DFT results

ordered Ba₂In₀.₅Ga₀.₅ [P4/mmm] / r2SCAN+rVV10 / calculated band gap: 0.0 eV